Calculated properties

a shorted capacitor of tetragonal (P4mm) PbTiO3 (001) on SrO-ended SrRuO3(001) and under Pt(001), 17 cation planes thick, ending in TiO2, cubic perovskite SrRuO3 and fcc Pt strained to fit the film, abrupt single-domain model, polarized away from the top interface, planes counted from the interface that the polarization points away from by r2SCAN+rVV10 (remark: not checked against measurements) → mean net Bader charge on the cations of cation layer 13 2.30 e, mean net Bader charge on the cations of cation layer 14 1.43 e, mean net Bader charge on the cations of cation layer 15 2.29 e, mean net Bader charge on the cations of cation layer 16 1.43 e, mean net Bader charge on the cations of cation layer 17 2.27 e